DFT results

formula	space group	case	theory	remark	result
In₇GaSe₆S₂	P3m1	Pb_In center (site 2 of 7), 1-in-21 replacement	r2SCAN+D3(BJ)	-	substitutional energy 1.5 eV
PtSSe	-	Sb substituting for Se (site 2 of 3) in a sheet, 1 in 9	HSE06	-	calculated widest gap in the density of states around EF 1.285 eV; calculated occupied-unoccupied gap 0.000 eV
ZrTi₂SnS₈	P2/m	neutral Snᵢ center, supercell size: 24 atoms, reference: pure elements	SCAN+rVV10	doubtful: it includes the strain energy of another functional's geometry	E_form 0.8 eV
Po	R-3m	(10-11) surface, 13.1 Å film	HSE06	-	density of states within about 0.2 eV of the Fermi energy 0.403 states/eV per atom
LuScNb₂O₈	P2	-	LDA	doubtful: it includes the strain energy of another functional's geometry	E_f -3.5 eV per atom
Lu₄Se₃S	Pm3̄m	-	r2SCAN+D4	-	density of states within about 0.4 eV of the Fermi energy 0.450 states/eV per atom
SnGeBi₂Se₅	Cm	-	SCAN+rVV10	-	calculated lowest direct bandgap 0.364 eV
wolframite-type NiMoO₄	-	Ir_Ni center, 1-in-4 replacement	r2SCAN	not the ground state	substitutional energy 2.2 eV
Ca₂PtSi	P2₁/m	-	r2SCAN	-	E_f -0.9 eV per atom
InPb₂I₅	Fmmm	neutral Iᵢ center, 32-atom supercell	LDA	doubtful	calculated widest gap in the density of states around EF 0.614 eV
fergusonite CaMoO₄	-	Re_Mo center, 1-in-4 replacement	r2SCAN	-	net spin magnetisation per cell 1 μB; largest on-site spin moment 0.411 μB
In₄AlBP₄As₂	P1	-	HSE06	-	E_f -0.3 eV per atom